First-principles data

| formula | symmetry | case | method | remark | electron work function [eV] |
|---|---|---|---|---|---|
| SnRh2Y(100) surface | No. 139 | 4.5 Å film | TM | - | 3.53 |
| CaAg3Ga3 | P21/m | (001) surface, 8.9 Å film | HSE06 | doubtful | 4.02 |
| Y3AsS2(100) surface | No. 71 | 7.9 Å film | rev-vdW-DF2 | - | 3.27 |
| SnPtMg(10-10) surface | No. 189 | 17.2 Å film | r2SCAN+D3(BJ) | - | 4.52 |
| CrIr5 | - | (10-10) film, about 12 Å thick ({11-20} on the underlying hexagonal axes) | HSE06 | - | 4.90 |
| MnCrV4(110) surface | No. 123 | 8.1 Å film | LDA | - | 4.52 |
| MoNb(100) surface | No. 129 | 4.5 Å film | HSEsol | - | 4.50 |
| hexagonal U3O8(10-10) surface | - | 17.6 Å film | PBEsol | doubtful | 3.62 |